The reaction HfCl3* + F* + SiCl4(g) → HfCl4* + SiFCl3(g) at a top Hf atom (originally bonded to 6 F) on HfF4(100) surface (in-plane supercell area: 1.52 nm2) was studied in rev-vdW-DF2//r2SCAN+rVV10 (remark: not checked against measurements; a state may be metastable), where its reaction energy of the ligand's uptake equals 0.30 eV. Within RPBE//r2SCAN+rVV10, the reaction AlCl3* + CO(g) → AlCl3(CO)* at a top Al atom (originally bonded to 3 O) on clean amorphous Al2O3 surface (in-plane supercell area: 1.11 nm2) (remark: not checked against measurements; a state may be metastable; one patch of a glass that a learned potential made) is found to have a reaction energy of the ligand's uptake of 0.13 eV. The reaction Zr* + THF(g) → Zr(THF)* at a top Zr atom (originally bonded to 6 F) on β-ZrF4(100) (1.54 nm² cell) was studied in rev-vdW-DF2//r2SCAN+rVV10 (remark: not checked against measurements), where its reaction energy of the ligand's uptake equals -1.38 eV. Within r2SCAN+rVV10, the reaction Si* + HCOOH(g) → Si(HCOO)* + H* (on O) at a top Si atom (originally bonded to 4 O) on amorphous SiO2 with a free OH coverage of 1.4 per nm² (in-plane supercell area: 1.45 nm2) (remark: not checked against measurements; one patch of a glass that a learned potential made; the site is in a strained three-membered ring; the surface is metastable, as it has a lower form) is found to have a reaction energy of the ligand's uptake of -1.75 eV. The reaction Ga* + Htfac(g) → Ga(tfac)* + H* (on O) (tfac = trifluoroacetylacetonate) at a top Ga atom (originally bonded to 3 O) on bare beta-Ga2O3(010) (in-plane supercell area: 1.37 nm2) was studied in ωB97M-V//r2SCAN+rVV10 (remark: not checked against measurements; the surface is metastable, as it has a lower form), where its reaction energy of the ligand's uptake equals -3.37 eV. Within r2SCAN+rVV10, the reaction Zn(CH3)* + Cl* + CH4(g) → Zn(CH3)2* + HCl(g) at a top Zn atom (originally bonded to 4 Cl) on δ-ZnCl2(100) (1.82 nm² cell) (remark: not checked against measurements; a state may be metastable) is found to have a reaction energy of the ligand's uptake of 2.22 eV. The reaction AlBr* + F* + SiBr4(g) → AlBr2* + SiFBr3(g) at a top Al atom (originally bonded to 5 F) on a-AlF3 (in-plane supercell area: 1.39 nm2) was studied in ωB97M-V//r2SCAN+rVV10 (remark: not checked against measurements; one site of one small amorphous model), where its reaction energy of the ligand's uptake equals -0.07 eV. Within RPBE//r2SCAN+rVV10, the reaction Ti(CH3COO)2* + CH3COOH(g) → Ti(CH3COO)3* + H* (on O) at a top Ti atom (originally bonded to 5 O) on pristine rutile TiO2(110) (in-plane supercell area: 1.15 nm2) (remark: not checked against measurements; a state may be metastable; sensitive to the slab's thickness) is found to have a reaction energy of the ligand's uptake of 0.02 eV. Within r2SCAN+rVV10, the reaction MgCl* + F* + HCl(g) → MgCl2* + HF(g) at a top Mg atom (originally bonded to 5 F) on MgF2(110) (1.58 nm² cell) (remark: not checked against measurements; a state may be metastable) is found to have a reaction energy of the ligand's uptake of 0.27 eV. Within HSE06-D3(BJ)//r2SCAN+rVV10, the reaction Hf(NMe2)* + F* + Ga(NMe2)3(g) → Hf(NMe2)2* + GaF(NMe2)2(g) at a top Hf atom (originally bonded to 6 F) on a-HfF4 (in-plane supercell area: 1.39 nm2) (remark: not checked against measurements; one site of one small amorphous model) is found to have a reaction energy of the ligand's uptake of 0.42 eV. Within RPBE//r2SCAN+rVV10, the reaction Fe* + Hacac(g) → Fe(acac)* + H* (on O) at a top Fe atom (originally bonded to 5 O) on adsorbate-free α-Fe2O3(01-12) (in-plane supercell area: 1.35 nm2) (remark: not checked against measurements) is found to have a reaction energy of the ligand's uptake of -0.35 eV. The reaction Fe* + PMe3(g) → Fe(PMe3)* at a top Fe atom (originally bonded to 5 Cl) on FeCl2(10-14) surface (in-plane supercell area: 1.50 nm2) was studied in HSE06-D3(BJ)//r2SCAN+rVV10 (remark: not checked against measurements), where its reaction energy of the ligand's uptake equals -1.39 eV. Within rev-vdW-DF2//r2SCAN+rVV10, the reaction Hf(tfac)2* + Htfac(g) → Hf(tfac)3* + H* (on O) (tfac = trifluoroacetylacetonate) at a top Hf atom (originally bonded to 6 O) on adsorbate-free m-HfO2(-111) (in-plane supercell area: 1.31 nm2) (remark: not checked against measurements; a state may be metastable; crowded by its periodic images; the last uptake includes an O atom's return to its site) is found to have a reaction energy of the ligand's uptake of -0.04 eV. The reaction Ni* + CH3OH(g) → Ni(OCH3)* + H* (on O) at a top Ni atom (originally bonded to 5 O) on bare NiO(100) (1.38 nm² cell) was studied in HSE06-D3(BJ)//r2SCAN+rVV10 (remark: not checked against measurements), where its reaction energy of the ligand's uptake equals 0.48 eV. Within r2SCAN+rVV10, the reaction Hf(OCH3)2* + CH3OH(g) → Hf(OCH3)3* + H* (on O) at a top Hf atom (originally bonded to 5 O) on clean amorphous HfO2 surface (in-plane supercell area: 1.19 nm2) (remark: not checked against measurements; a state may be metastable; one patch of a glass that a learned potential made) is found to have a reaction energy of the ligand's uptake of -0.99 eV. The reaction InH2* + F* + SiH4(g) → InH3* + SiH3F(g) at a top In atom (originally bonded to 6 F) on InF3(01-12) (1.17 nm² cell) was studied in ωB97M-V//r2SCAN+rVV10 (remark: not checked against measurements; a state may be metastable), where its reaction energy of the ligand's uptake equals 0.00 eV. The reaction Si* + F* + HCl(g) → SiCl* + HF(g) at a top Si atom (originally bonded to 3 N and 1 F) on (0001) surface of β-Si3N4 covered with 6.0 F/nm² and 6.0 NH/nm² (in-plane supercell area: 1.50 nm2) was studied in r2SCAN+rVV10 (remark: not checked against measurements), where its reaction energy of the ligand's uptake equals 0.66 eV. The reaction Sn(acnac)* + Hacnac(g) → Sn(acnac)2* + H* (on O) (acnac = 4-iminopent-2-en-2-olate) at a top Sn atom (originally bonded to 5 O) on bare rutile SnO2(110) (1.29 nm² cell) was studied in r2SCAN+rVV10 (remark: not checked against measurements; a state may be metastable; sensitive to the slab's thickness), where its reaction energy of the ligand's uptake equals -0.20 eV. Within HSE06-D3(BJ)//r2SCAN+rVV10, the reaction Ga(CH3)* + F* + Al(CH3)3(g) → Ga(CH3)2* + AlF(CH3)2(g) at a top Ga atom (originally bonded to 5 F) on five-coordinate site of GaF3(01-12) (in-plane supercell area: 2.01 nm2) (remark: not checked against measurements; a state may be metastable) is found to have a reaction energy of the ligand's uptake of -0.43 eV. Within ωB97M-V//r2SCAN+rVV10, the reaction Y(Me2amd)* + F* + H(Me2amd)(g) → Y(Me2amd)2* + HF(g) (Me2amd = N,N'-dimethylacetamidinate) at a top Y atom (originally bonded to 8 F) on YF3(010) surface (in-plane supercell area: 1.66 nm2) (remark: not checked against measurements; a state may be metastable) is found to have a reaction energy of the ligand's uptake of 0.66 eV. The reaction Al* + F* + HBr(g) → AlBr* + HF(g) at a top Al atom (originally bonded to 4 F and 2 O) on a-AlOF (1.39 nm² cell of a rebuilt version of the surface) was studied in r2SCAN+rVV10 (remark: not checked against measurements; one site of one small amorphous model), where its reaction energy of the ligand's uptake equals 0.22 eV. The reaction Zn* + F* + Hdmae(g) → Zn(dmae)* + HF(g) (dmae = 2-dimethylaminoethoxide) at a top Zn atom (originally bonded to 4 F and 1 O) on surface-fluorinated wurtzite ZnO(10-10), θ(F) = 11.9 nm⁻² (in-plane supercell area: 1.34 nm2) was studied in ωB97M-V//r2SCAN+rVV10 (remark: not checked against measurements; the surface is metastable, as it has a lower form), where its reaction energy of the ligand's uptake equals -1.03 eV.